Calculated properties

Task: estimate the PBEsol result for the (0001) face of Sc2Ni6Si in P-3m1 (15.9 Å thick layer).
Answer: density of states within about 0.2 eV of the Fermi level 0.482 states/eV per atom

Q: What does HISS give for a (111)-oriented slab of Mg3Ga (thickness ~12 Å, Al replacing the outermost Ga atoms) (remark: doubtful)?
A: The density of states within about 0.2 eV of the Fermi level is 0.297 states/eV per atom.

Task: estimate the r2SCAN result for a (10-10)-oriented slab of Ni6Zn2Ge (thickness: approx. 12 Å, indexing: ordered cell).
Answer: density of states within about 0.2 eV of the Fermi level 0.791 states/eV per atom

Q: What does r2SCAN give for the (101) face of epsilon-Ti2N (10.2 Å thick layer)?
A: The density of states within about 0.2 eV of the Fermi level is 0.890 states/eV per atom.